Formula; Symmetry; Case; Method; Remark; Result
KVCl6 (110); #216; d_slab = 17.0 Å; SCAN+rVV10; -; computed band gap 1.07 eV
InGa2Al3As6; #146; P_As (site 2 of 4), 1/24 substitution; SG4; -; substitution energy -0.21 eV
kaolinite H4Al2Si2O9; -; -; PBEsol+D3(BJ); -; computed smallest direct gap 5.172 eV
TiAlN2; I-42d; -; HSE06 hybrid DFT; -; density of states within about 0.4 eV of the Fermi level 0.381 states/eV per atom
Sc2PdCuAl4 (010); #38; d_slab = 10.3 Å; HSE06 hybrid DFT; -; work function 4.25 eV
Ti2IrRh; #63; -; PET-MAD-S 1.6 (machine-learned potential); -; formation energy -0.91 eV per atom
NaLiBe2Sb2; #99; -; HSE06 hybrid DFT; -; "density 3.922 g/cm³; mean distance to the nearest neighbour 2.674 Å; mean distance from Na to its 9 nearest neighbours 3.257 Å; mean distance from Li to its 9 nearest neighbours 2.923 Å"
V2Mo2Si7Ge; #8; -; DFT (PBEsol); -; formation energy -0.52 eV per atom
Sr2Pt3AuSi4; #115; -; OFR2; -; density of states within about 0.4 eV of the Fermi level 0.426 states/eV per atom
AuCu3-type UTl3; -; Hf_U, 1/8 substitution; r2SCAN meta-GGA; -; "density of states within about 0.4 eV of the Fermi level 0.557 states/eV per atom; spin polarisation near the Fermi level 3.48 %; net spin moment of the cell 2.811 μB; largest spin moment on one atom 2.678 μB"
SnGe2 (100); #12; d_slab = 18.9 Å, hydrogen termination; DFT (PBEsol); -; work function 4.26 eV
WRh3 (100); #139; d_slab = 5.7 Å; HSE06 hybrid DFT; -; work function 4.71 eV
MgZn3Se3Te (11-20); #160; d_slab = 10.3 Å; r2SCAN meta-GGA; -; surface energy 0.38 J/m²
SrTeO3; #14; Ga_Te, 1/8 substitution; DFT (PBEsol); -; "computed widest gap near the Fermi level 2.851 eV; computed gap between filled and empty levels 0.411 eV"
Al2CS; P-4m2; Hg substituting for Al, 1 in 16; HSEsol; -; "computed gap between filled and empty levels 0.641 eV; net spin moment of the cell 0.998 μB; largest spin moment on one atom 0.173 μB"
Nb2RhS6; #12; nanosheet, 1-layer-thick film; r2SCAN+SOC; doubtful; work function 6.12 eV
A15 Mo3Pt; Pm-3n; Ga substituting for Pt, 1 in 8; DFT (PBEsol); -; substitution energy -0.28 eV
Ti2ZnSn; #123; neutral V_Ti, vs. pure elements, 32 atoms/cell; r2SCAN meta-GGA; -; formation energy 1.48 eV
Pd6CuIn5; C2/m; -; r2SCAN meta-GGA; -; density of states within about 0.4 eV of the Fermi level 0.358 states/eV per atom
CsAcS2 (11-20); #160; d_slab = 4.4 Å; DFT (PBEsol); -; surface energy 0.50 J/m²
BaTiF6; -; (11-20)-oriented slab, ~7 Å thick, outermost F replaced by Cl; HSE06 hybrid DFT; -; computed smallest direct gap 4.189 eV
cubic In2Ge2O7; -; Pt_In, 1/8 substitution; r2SCAN+rVV10; -; "net spin moment of the cell 1 μB; largest spin moment on one atom 0.548 μB"
MoVSeTe3; C2/m; sheet, 1 layer; PBEsol+SOC; -; magnetic moment 0.15 μB per atom
La2Rh2Pd (100); #127; d_slab = 7.4 Å; HSE06 hybrid DFT; -; work function 2.61 eV
V2MoSi; #131; Hf_V, 1/16 substitution; r2SCAN+rVV10; -; substitution energy 1.03 eV
AcCd2BiO6; #146; Cl_O (site 1 of 2), 1/18 substitution; r2SCAN+D3(BJ); doubtful: the moment doesn't fit the electron count, so bands are partly filled on this k-mesh; "net spin moment of the cell 0.875 μB; largest spin moment on one atom 0.192 μB"
CaPt2GaSi; #129; -; DFT (PBEsol); -; formation energy -0.95 eV per atom
Y2NiGe3; #191; Zn_Ni, 1/4 substitution; r2SCAN meta-GGA; -; density of states within about 0.4 eV of the Fermi level 0.346 states/eV per atom
Ca3As2P; #189; -; HSE06 hybrid DFT; -; computed band gap 0.51 eV
Fe3Sn (111); #221; d_slab = 6.5 Å; PET-OMat-S (machine-learned potential); -; surface energy 1.22 J/m²
Nb11Mo; #65; -; DFT (PBEsol); -; bulk modulus 188 GPa
YZrCo2 (110); #123; d_slab = 4.5 Å; PBEsol+DMFT; -; "largest lasting moment of a d shell in the paramagnet 0.222 μB; largest instantaneous moment of a d shell 1.438 μB; mass enhancement of the quasiparticles 1.331"